Simulation summary

Mg-Rh-Pd-Sn compound Mg$_3$Rh$_2$PdSn$_3$ [P-62m] / r2SCAN meta-GGA / heat of formation -0.46 eV atom⁻¹
C$_{13}$H$_{10}$Br$_2$N$_2$ [C2/c] / r2SCAN+rVV10 / m$_e$* 2.90 m₀
YNi4Cu [Cmmm] / r2SCAN meta-GGA / Y magnetic moment -0.04 Bohr magnetons
Mo-Pd-Sn compound MoPd$_{12}$Sn$_3$ [P4/mmm] / r2SCAN meta-GGA / G 67.5 GPa / elastic modulus 180 GPa / transverse contraction ratio 0.33 / density 11.4 g/cm^3 / inverse volume compressibility 176 GPa / universal anisotropy index A^U 0.21
NaMnPuCl6 [P-31c] / r2SCAN+U+rVV10 / shortest Mn–Cl bond length 2.54 Å / shortest Pu–Cl bond length 2.72 Å / shortest Na–Cl bond length 2.80 Å
La2Ni2In [P4/mbm] / r2SCAN meta-GGA / imaginary dielectric function ε$_2$ (interband only) at 3 eV 12 / imaginary dielectric function ε$_2$ (interband only) at 5 eV 7.1
Ti2CoIr2PdAl2 [P-4m2] / r2SCAN meta-GGA / volume scaling exponent of the magnetic moment 0.76 / inverse volume compressibility 209 GPa
In2UTe3 [C2/m, #12] / r2SCAN+rVV10 / In 5s orbital occupancy per atom 1.8 / E$_F$-referenced center of mass of the occupied In 5s partial DOS -3.49 eV / In 5p orbital occupancy per atom 1.2 / U 6d orbital occupancy per atom 2.4 / U 5f orbital occupancy per atom 3.0 / E$_F$-referenced center of mass of the occupied U 5f partial DOS -0.76 eV